Computed values

| formula | space group | method | calculated band gap E_g [eV] |
|---|---|---|---|
| Sn₂Ag₂ScY | P3m1 | hybrid DFT (HSE06) | 0.00 |